First-principles data

Q: What does r²SCAN+U give for Ga₂Ni₇O₁₀ (P3̄m1)?
A: The mass per unit volume is 6.27 g/cm3 and the energy above the lowest-energy combination of other phases is 56 meV per atom.

Q: What does AFQMC on cohesion (against r²SCAN) give for Be₄O₇Te (F4̄3m)?
A: The ΔE_coh (AFQMC − DFT) is -0.08 eV atom⁻¹.

Task: estimate the r²SCAN+rVV10 result for RbCrTe2 (R3m) (remark: the magnetic order is undecided).
Answer: largest atomic magnetic moment 3.24 Bohr magnetons, magnetisation μ0M 0.29 T and magnetic energy difference ΔE = E_other − EFM (lowest-energy other order) 0.0 meV per magnetic atom

Task: estimate the DFT (r2SCAN) result for CoSiTa₄ (P4/mcc).
Answer: incompressibility 228 GPa

Task: estimate the hybrid DFT (HSE06) result for Li₅NO (R3m).
Answer: volume per atom 8.1 Å3/atom

Q: What does r²SCAN+rVV10 give for MoNe₂S₂ (P3̄m1)?
A: The formation energy per atom is -0.61 eV atom⁻¹.

Q: What does r²SCAN+U+rVV10 give for H₄MnNaO₄ (P1̄)?
A: The mass per unit volume is 2.71 g/cm3 and the energy above the lowest-energy combination of other phases is 15 meV per atom.

Task: estimate the DFT (r2SCAN) result for K₆Te₄Ti (P6₃mc).
Answer: volume per atom 40.6 Å3/atom

Task: estimate the DFT (r2SCAN) result for GdPt₂Sc (Pnma).
Answer: formation energy per atom -1.22 eV atom⁻¹

Task: estimate the DFT (r2SCAN) result for Ba₂F₆Pd (Cmce).
Answer: mass per unit volume 5.54 g/cm3, energy above the lowest-energy combination of other phases 13 meV per atom and energy of cohesion 4.76 eV atom⁻¹

Q: What does DFT (r2SCAN) give for CrMoN₂ (P6₃/mmc)?
A: The magnetic moment is 0.00 μB per atom.

Task: estimate the r²SCAN+U result for Cu₂NiO₃ (C2/m).
Answer: volume per atom 9.7 Å3/atom

Q: What does DFT (r2SCAN) give for AsNbTi (P4/nmm)?
A: The mass per unit volume is 7.36 g/cm3, the energy above the lowest-energy combination of other phases is 96 meV per atom, the energy of cohesion is 5.38 eV atom⁻¹ and the DOS(EF) is 0.60 per eV per atom.

Q: What does derived from the RPA on formation and cohesion (on PBEsol's orbitals) give for MgNiSi (Cmcm)?
A: The formation energy per magnesium atom in the random phase approximation is -1.15 eV.

Q: What does DFT (PBE) give for ilmenite cobalt titanate?
A: The magnetic moment is 0.00 μB per atom.

Task: estimate the DFT (r2SCAN) result for Na2MgGe5 (I-42d).
Answer: formation energy per atom -0.14 eV atom⁻¹